{"formula": "fcc Cu(111)/O (15.1 atoms/nm²)/fcc Cu(111) interface", "case": "listed from the bottom up, close-packed rows parallel, the two leads aligned", "xc": "r2SCAN meta-GGA", "remark": "this method missed its lab check; an idealized interface; the parted faces rebuild", "W_sep (weakest cleavage plane) [J/m²]": 0.81}